DFT results

* ordered Zr₀.₂₅Ti₀.₇₅Re₂ (No. 156): revTPSS (remark: doubtful: it includes the strain energy of another functional's geometry) energy of mixing from ZrRe2 and TiRe2 in the P63/mmc structure 3.890 meV/atom